Computed values

Within DSH, a neutral fluorine vacancy (VF) in NaBiF6 (#148) (32 atoms per supercell) (remark: doubtful) is found to have a computed largest eigenvalue gap in the neighborhood of the Fermi level of 5.080 eV.